Computed values

| Formula | Space group | Method | Calculated direct band gap [eV] |
|---|---|---|---|
| PbSi5C6 | P3m1 | HSE06 hybrid DFT | 1.746 |